First-principles data

* Al3 Zr1 (I4/mmm), Zr substituting for Al and paired with an Al self-interstitial, lowest such form found, D023 structure: PBEsol + dilute-defect thermodynamics (remark: not checked against measurements) effective (Arrhenius) formation energy at 300 °C (stoichiometric crystal) 3.75 eV, effective (Arrhenius) formation energy at 300 °C (0.2 at.% excess Al) 5.17 eV, effective (Arrhenius) formation energy at 300 °C (0.2 at.% excess Zr) 2.56 eV
* fluorine-assisted abstraction SiH4* + F* → SiH3* + HF* on Mo(110) precovered with 10.7 F per nm², 1.12 nm² cell: RPBE//rev-vdW-DF2 (remark: an adsorbed state may be short-lived; the layer rearranges into a higher form than its reference, and a lower one may exist; the layer has a lower arrangement that the search missed; the barrier may be too high, as the path starts above the reactants' lowest state; only an estimate, as no saddle converged) reverse activation barrier from the separately adsorbed products 1.76 eV
* atomic H adsorbed on bare anatase TiO2(001), coverage 0.78 per nm²: rev-vdW-DF2//r2SCAN+rVV10 (remark: not checked against measurements; a self-trapped state could be lower; the gap nearly closes, so it's sensitive to the cell and method; the real surface's reconstruction is left out) adsorption energy (negative if bound) -2.90 eV, adsorption energy (against half a free H2 molecule) -0.47 eV
* amorphous AlOF (a-AlOF), reaction Al(NH3)2* + 3 F* → Al vacancy + AlF3(NH3)2(g) at a top Al atom (originally bonded to 4 F and 2 O), in a rebuilt form of the surface, 1.39 nm² cell: HSE06-D3(BJ)//r2SCAN+rVV10 (remark: not checked against measurements; a state may be metastable; one site of one small amorphous model) desorption energy of the etch product 4.13 eV